{"formula": "PdSSe", "sg": "P2₁3, no. 198", "xc": "r²SCAN", "total magnetic moment per atom [Bohr magnetons per atom]": 0.00}